With r2SCAN+rVV10, we obtain for RuO4 adsorbed on a full inhibitor layer of pivalic acid (bound by tBuCOOH + OH* → C5H9O2* + H2O; 2.8 per nm²) on amorphous SiO2 surface bearing 4.1 OH groups per nm² (1.45 nm² supercell) (remark: not checked against measurements; one patch of a glass that a learned potential made; the slab has a lower form) a non-dissociative adsorption energy (negative if bound) of -0.57 eV.
Calculations on SiC (carborundum) [No. 186] (4H phase, isotropic in-plane tensile strain in (10-10), relaxed along the plane normal) with RPBE (remark: past the first instability in r2SCAN) yield an in-plane Cauchy stress (σ1 + σ2)/2 under 16% biaxial strain of 41.4 GPa, an in-plane Cauchy stress (σ1 + σ2)/2 under 18% biaxial strain of 41.8 GPa, an in-plane Cauchy stress (σ1 + σ2)/2 under 20% biaxial strain of 41.7 GPa and an in-plane Cauchy stress (σ1 + σ2)/2 under 22% biaxial strain of 40.8 GPa.